Simulation summary

Calculations on Dion–Jacobson layered perovskite RbSr2Ta3O10 with DFT-r2SCAN yield a formation energy from the elements of -3.18 eV/atom.
Calculations on TaF5 (C2/c) with r2SCAN+rVV10 shifted to the HSE06 gap yield a refractive index at 589 nm for light polarized along c of 1.52, an index of refraction along b at a wavelength of 589 nm of 1.61 and a refractive index n at 589 nm for polarisation normal to (100) of 1.64.
With DFT-r2SCAN, we obtain for W2NiIr (Pmmm) an atomic volume of 14.1 A^3/atom.
Calculations on TmCoSn (Pnma) with DFT-r2SCAN yield a Co-site Vzz of 4.12 ×10²¹ V/m², a ηQ(Co) of 0.48, a magnitude of the Co quadrupole coupling constant of 41.8 MHz, a frequency of the uppermost Co NQR line of 8.75 MHz, a Sn-site Vzz of 6.09 ×10²¹ V/m² and a ηQ(Sn) of 0.46.
Calculations on CuMnIn2Se4 (I-42m) with r2SCAN+rVV10 yield a Se-site Vzz of -11.7 ×10²¹ V/m² and a ηQ(Se) of 0.89.
With r2SCAN+rVV10, we obtain for C11H14N2O4 (P2_1) an average Bader charge of C of 0.29 e, an average Bader charge of H of 0.08 e, an average Bader charge of O of -0.86 e and an average Bader charge of N of -0.50 e.
Calculations on Ta2PtSe2S4 (C2/m) with r2SCAN+rVV10 yield a formation energy from the elements of -0.92 eV/atom.
With DFT-r2SCAN, we obtain for CaMg4Ag5 (P4/mmm) a C_abs/V of a small sphere in water (400–700 nm) of 17 μm²/μm³ and a C_abs/V of a small sphere in water (700–1350 nm) of 2.5 μm²/μm³.
With DFT-r2SCAN, we obtain for LaTiO3Br (C2/m) an average Bader volume per La atom of 19.6 Å3, an average Bader volume per Ti atom of 7.1 Å3, an average Bader volume per O atom of 14.5 Å3 and an average Bader volume per Br atom of 35.2 Å3.
With DFT-r2SCAN, we obtain for SmCuSn (P6_3mc) a reflectance (λ = 450 nm) of 46 %, a reflectance (λ = 550 nm) of 54 %, a reflectance (λ = 633 nm) of 58 % and a reflectance (λ = 650 nm) of 58 %.
With r2SCAN+rVV10, we obtain for C9H12O3S (P2_1) an effective mass of electrons of 2.50 m₀.
With DFT-HSE06, we obtain for CuInSe2 (I-42m) a computed Eg (direct) of 2.38 eV and a computed Eg (with SOC) of 2.10 eV. When CuInSe2 (chalcopyrite, I-42d) is measured, the band gap is 1.0 eV (298 K). When CuInSe2 (phase not stated) is measured, the band gap is 0.98 eV (single crystal, 100 K, direct).
With r2SCAN shifted to the HSE06 gap+SOC, we obtain for MgCd2ZnTe4 (I-4) a refractive index for 589 nm light polarised normal to the c axis of 2.95 and a refractive index at 589 nm for light polarized along c of 2.93.
Calculations on YCoBN (P4/nmm) with DFT-r2SCAN yield a magnitude of the N quadrupole coupling constant of 0.348 MHz and a frequency of the uppermost N NQR line of 0.261 MHz.
With DFT-r2SCAN, we obtain for Ba2Pd2Zn (C2/c) an optical dielectric constant (real part, 633 nm) of -3.2 and an imaginary part of the dielectric constant at a wavelength of 633 nm of 13.
Calculations on SrAlP (Pnma) with DFT-r2SCAN yield an opaque-surface solar absorptance α_sol of 64 %, a visible light transmission (VLT) through a 10 nm film of 36 %, a spectral extent of optical hyperbolicity of 0.00 eV and an average interband ε₂ between 800 and 2500 nm of 6.7.
With DFT-r2SCAN, we obtain for Ca2Cu(AsO4)2·2H2O (P2_1/c) an atomic volume of 10.7 A^3/atom.
Calculations on ZnNi2F6 (P4_2/mnm) with r2SCAN+U yield a DOS effective mass md* of the conduction band of 0.51 m₀, a conduction band effective density of states Nc at 300 K of 9.2e+18 cm⁻³, a gap to the next-higher conduction band in the same spin channel of 0.21 eV, an effective mass of holes of 4.5 m₀, an effective hole mass for density of states calculations of 5.5 m₀ and an effective density of states for holes at T = 300 K of 3.2e+20 cm⁻³.
With DFT-r2SCAN, we obtain for Eu(TeO3)Br (Pnma) a distance to the convex hull of 0.0 meV/atom, a crystal binding energy relative to isolated atoms of 4.32 eV/atom, a density of 5.31 g/cm³ and a ΔEf with SOC of -1.941 eV/atom.
Calculations on La3ZnO6 (Cmc2_1) with DFT-r2SCAN yield a resistivity–mean free path product along the worst axis of 729 ×10⁻¹⁶ Ω m² and a spin polarization P of the electric current of -99 %.
With DFT-r2SCAN, we obtain for LaY3Ag4 (P4/mmm) an unscreened free-electron (Drude) plasma energy of 4.64 eV, a minimum unscreened plasma energy over polarizations of 4.01 eV, a lowest plasmon energy of 11.27 eV, a Q_LSP (−ε′/ε″) at 633 nm of 0.60, an opaque-surface solar absorptance α_sol of 39 % and a visible light transmission (VLT) through a 10 nm film of 49 %.
With r2SCAN+rVV10 shifted to the HSE06 gap, we obtain for GaSnBrCl2 (P2_1/m) a n(589 nm) at 47° from the a axis of 2.13, an index of refraction along b at a wavelength of 589 nm of 2.20 and a RI at 589 nm (31° from the c axis) of 2.23.
Calculations on Ca2ZnSnF8 (P2/m) with DFT-r2SCAN yield a distance to the convex hull of 101 meV/atom, a crystal binding energy relative to isolated atoms of 4.60 eV/atom, a density of 4.27 g/cm³ and a ΔEf with SOC of -3.270 eV/atom.
With DFT-r2SCAN, we obtain for CuAg8In2 (C2/m) an average interband ε₂ between 800 and 2500 nm of 31.
With DFT-r2SCAN, we obtain for CeNiAl (P-62m) a resistivity–mean free path product along the worst axis of 53.7 ×10⁻¹⁶ Ω m².
Calculations on NiAu2GaO6 (C2/c) with r2SCAN+U yield a formation energy from the elements of -0.81 eV/atom.
With DFT-r2SCAN, we obtain for EuSeO3 (Pnma) a DOS effective mass md* of the conduction band of 5.4 m₀, a conduction band effective density of states Nc at 300 K of 3.2e+20 cm⁻³, a gap to the next-higher conduction band in the same spin channel of 0.00 eV, an opposite-spin CB edge relative to the overall CB minimum of 0.07 eV, an effective mass of holes of 42 m₀ and an effective hole mass for density of states calculations of 22 m₀.
Calculations on HfZr2Co2Pd2As4 (Pm) with DFT-r2SCAN yield a minimum Co–As interatomic distance of 2.31 Å, a minimum Pd–As interatomic distance of 2.48 Å, a minimum Zr–As interatomic distance of 2.65 Å and a minimum Hf–As interatomic distance of 2.72 Å.
With r2SCAN+rVV10, we obtain for C14H16N2S4 (C2/c) an elastic tensor component C46 of 1.9 GPa.
With DFT-r2SCAN, we obtain for YMgPd2Ga2 (P-3m1) a spectral extent of optical hyperbolicity of 0.00 eV and an average interband ε₂ between 800 and 2500 nm of 30.
Calculations on SrPd2Bi2 (C2/m) with r2SCAN+rVV10 yield a formation energy from the elements of -0.61 eV/atom.
Calculations on Ba2Ni3N2 (Aea2) with DFT-r2SCAN yield an atomic volume of 19.3 A^3/atom.